Computed values

r²SCAN gives TiAgB (space group P-3m1, #164) a wavelength of the reflectance dip of 460 nm and a reflectance at the dip of 36 %.
r²SCAN predicts that Sc₅Ru₄Ga (space group P4/mmm, #123) has a wavelength of the reflectance dip of 670 nm and a reflectance at the dip of 39 %.
r²SCAN predicts that Sr3Ge2Si2 (space group C2/m) has a wavelength of the reflectance dip of 580 nm and a reflectance at the dip of 38 %.
r²SCAN predicts that Ba₂SrZn₃ (space group P4/mmm, #123) has a wavelength of the reflectance dip of 670 nm and a reflectance at the dip of 57 %.
r²SCAN gives Cu₆ZnIn (space group P-6m2, #187) a wavelength of the reflectance dip of 400 nm and a reflectance at the dip of 41 %.
r²SCAN predicts that Ti₃Al₄C₆ (space group R-3m, #166) has a wavelength of the reflectance dip of 560 nm and a reflectance at the dip of 28 %.
r²SCAN gives BaScPt₂Zn (space group I-4m2, #119) a wavelength of the reflectance dip of 500 nm and a reflectance at the dip of 35 %.
r²SCAN gives ScHfIrPd (space group F-43m) a wavelength of the reflectance dip of 470 nm and a reflectance at the dip of 28 %.
r²SCAN gives Ba2MgIn4Sn3 (space group P-4m2) a wavelength of the reflectance dip of 520 nm and a reflectance at the dip of 58 %.
r²SCAN predicts that Sr₂AgZn (space group P4/mmm, #123) has a wavelength of the reflectance dip of 520 nm and a reflectance at the dip of 41 %.
r²SCAN+rVV10 gives In₂Zr₃Te₆ (space group C2/m, #12) a wavelength of the reflectance dip of 480 nm and a reflectance at the dip of 34 %.
r²SCAN predicts that Ba2AuSi (space group Cmcm) has a wavelength of the reflectance dip of 600 nm and a reflectance at the dip of 34 %.